First-principles data

At the HISS level, the (010) surface of ZnTiO3 (Cmc21) (6.8 Å film) shows an E_vac − E_VBM of 7.88 eV.
According to r2SCAN+SOC, Mg substituting for Nb in Nb3Te4 (P63/m) (1 in 18) (remark: doubtful: it includes the strain energy of another functional's geometry) has a substitution energy of 0.09 eV.
According to HSE06, the (110) face of monoclinic strontium pyroniobate (Sr₂Nb₂O₇) (C2/m) (5.6 Å film) has a calculated smallest valence-to-conduction band gap at the same k-point of 5.447 eV. In experiments on bulk Sr2Nb2O7 (layered perovskite, Cmc21), the band gap is 3.9 eV.
At the HISS+SOC level, the (110) face of tetragonal SrPbSe₂ (P4/mmm) (15.4 Å film) shows a calculated smallest valence-to-conduction band gap at the same k-point of 0.645 eV.
According to r2SCAN+rVV10, N at the O position (N_O) in tetragonal ReOCl₄ (I4) (1 in 5) has a calculated widest band gap in the vicinity of the Fermi level of 0.490 eV and a calculated occupied-unoccupied gap of 0.139 eV.
At the LAK level, monoclinic ordered Ag₂Te₀.₅SeS₁.₅ (C2/m) shows a volume per atom of 22.2 Å^3/atom.
At the rSCAN level, hexagonal Y₂Ir₆AlB₃ (P6̄m2) (remark: doubtful: it includes the strain energy of another functional's geometry) shows a ΔHf of -0.74 eV/atom.
According to PBEsol, Hf8Al3GaS2 (P1) (remark: doubtful: it relaxed to a cell whose proportions differ from the given one's by over 8%) has a calculated band gap of 0.00 eV.
According to HSE06, the (100) face of orthorhombic La₃Zn₂Ga (Cmmm) (10.5 Å film) has a calculated band gap of 0.00 eV.
According to HSE06, Li3LaAt6 (C2) has a calculated widest band gap in the vicinity of the Fermi level of 3.690 eV and a calculated occupied-unoccupied gap of 3.690 eV.
According to HSE06, Sc2InN3 (Pmmn) has a calculated band gap of 2.04 eV.
According to PBEsol, the (112̄0) face of rhombohedral Gd₂CCl (R3̄m) (7.3 Å film) has a WF of 2.75 eV.
At the PET-OMat-S (machine-learned potential) level, cubic ordered Mg₀.₇₅Cd₀.₂₅IrRhAl (P4̄3m) shows a compression modulus of 175 GPa.
According to r²SCAN, the (010) face of orthorhombic Mo₃GeSi₅ (Imm2) (9.6 Å film) has a WF of 4.73 eV.
At the vdW-DF-cx level, MoRh2Al (P4/mmm) shows a N(E) within ~0.2 eV of EF of 0.398 states/eV per atom and an average Fermi velocity of 5.066 10⁵ m/s.
According to rev-vdW-DF2, W at the Ta position (W_Ta) in orthorhombic TaNbCo₃Cu (Amm2) (1 in 6) (remark: doubtful: it includes the strain energy of another functional's geometry) has a substitution energy of 0.60 eV.